adsorbate-free Ir (111) facet, surface Ir atom (bonded to 9 Ir, and to Cl of the adsorbate; level with the adsorbate-free surface's top heavy atom; one of 5 alike) beside reacted GeCl4 (split into Cl3Ge (on Ir) and Cl (on Ir)), coverage 0.98 × 10¹⁴ cm⁻² by r²SCAN ΔSCF on r²SCAN+rVV10 geometries (remark: its lab check passed, but had no case like this; other products may be lower) → core-level Ir 4f7/2 binding energy (from the Fermi level, calibrated to one measured line) 60.48 eV, core-level Ir 4f7/2 binding-energy shift (relative to the substrate's own line) -0.33 eV, initial-state part of the Ir 4f7/2 shift (relative to the substrate's own line) -0.34 eV, final-state (screening) part of the Ir 4f7/2 shift (relative to the substrate's own line) 0.01 eV